First-principles data

Formula, Space group, Theory, Average volume per atom [Å³ per atom]
Hf2Ge, I4/mcm, r²SCAN, 19.2